Computed values

PET-OMat-S+D3(BJ) (machine-learned potential) predicts that the lithium tantalum niobium oxide Li2TaNbO6 [R3] (-1.6% uniaxial deformation along [0001]) has a volume of 11 Å³/atom. DFT-PBE gives Mg2InAl3O8 [R-3m] a calculated smallest direct gap of 3.700 eV. DFT (r2SCAN) predicts that intermetallic CoAg2Cu [P-6m2] has a net moment of 0.5 μB/atom. r2SCAN+rVV10 gives In4PAsSb2 [R3m] (+1% equibiaxial strain in (0001)) (remark: doubtful) a density of states within about 0.2 eV of the Fermi level of 0.025 states/eV per atom. DFT-PBE predicts that Ni4GeSi3 [Pm] (+1% equibiaxial strain in (001)) has a lattice constant a of 5.309 Å, a lattice constant b of 3.399 Å, a lattice constant c of 5.649 Å, a density of 6.381 g/cm³, a mean distance to the nearest neighbour of 2.312 Å and a shortest distance from Ni to its first shell of neighbours of 2.288 Å. DFT (LDA) predicts that the tungsten carbide W6C5 [C2/m] (+1.5% uniaxial deformation along [100]) has a calculated band gap of 0.0 eV. SevenNet-0 (machine-learned potential) gives PbSrZr2O6 [P4mm] a volume of 15 Å³/atom. rev-vdW-DF2 predicts that Sn3Pb3C4Ge2 [P3m1] has a volume of 21 Å³/atom. DFT-PBE predicts that PtPdSi [P3m1] has a volume of 16 Å³/atom. DFT (r2SCAN) predicts that Ni3Au3Sn2 [R-3m] (-1.5% biaxial strain in the (11-20) plane) has a volume of 16 Å³/atom. r2SCANh predicts that Ca3AsSb [Pm-3m] has a calculated smallest direct gap of 1.421 eV. DFT-PBEsol predicts that corundum-type Mg4Ta2O9 [P-3c1] has a static permittivity of 12. In the lab, Mg4Ta2O9 (P-3c1) shows a static permittivity of 11.5 (ceramic, microwave frequency). DFT-PBEsol gives the lithium cadmium silicide Li2CdSi [P-6m2] a density of states within about 0.2 eV of the Fermi level of 0.474 states/eV per atom and a mean Fermi velocity of 8.005 10⁵ m/s. DFT-PBE predicts that δ-TiH2 [Fm-3m] (-2.25% equibiaxial strain in (110)) (remark: doubtful) has a mean Fermi velocity of 2.045 10⁵ m/s. DFT-PBEsol gives the hafnium zirconium nitride HfZrN2 [P-6m2] (-1% equibiaxial strain in (0001)) a density of states within about 0.2 eV of the Fermi level of 0.267 states/eV per atom, an energy relative to the unstrained cell of 4.617 meV/atom and a mean in-plane stress, positive in tension of -6.279 GPa. DFT-PBEsol gives SnSi6C7 [R3m] a calculated smallest direct gap of 2.347 eV.